Q: What does RPBE at r2SCAN's lattice give for N on O's site next to Sn on Si's site in α-quartz SiO2 [P3221] (charge -1, C1 symmetry)?
A: The N-Si bond distance at the defect site is 1.653 Å.

Q: What does r2SCAN+rVV10 give for a surface N atom (bonded to 2 Si, and to Zr of the adsorbate; 1.4 Å below the adsorbate-free surface's top heavy atom) beside the adsorbed product of the step N-H* + ZrCl4 → N-ZrCl3* + HCl on β-Si3N4(0001) with 6.0 NH2 and 6.0 NH per nm² (coverage 0.67 per nm²) (remark: the product may have lower forms)?
A: The N-Si bond distance is 1.71 Å and the distance from surface N to the bonded Zr atom of the adsorbate is 2.11 Å.